DFT results

compound; space group; system; theory; lattice contribution to the c-axis thermal conductivity at 500 K from Boltzmann transport theory at the r2SCAN level [W/m-K]
SrCa2O3; P-3m1; temperature: 500; r²SCAN; 4.76
Ca3MgTe4; R-3m, rhombohedral; temperature: 500; r²SCAN; 2.13